Calculated properties

wurtzite AlN, defect pair of a substitutional silicon impurity at the aluminum site and a substitutional hafnium impurity at the aluminum site, charge 0 by DFT (r2SCAN) => QTAIM charge of a single Al atom 5.2 Å away from the defect centre 2.40 e
hexagonal GeO2, defect pair of a substitutional phosphorus impurity at the germanium site and a substitutional aluminum impurity at the germanium site, charge 0, atom: Al with 4 O at 1.72 to 1.81 Å, part of the defect by DFT (r2SCAN) => ground-state partial charge on aluminum from Bader analysis 2.51 e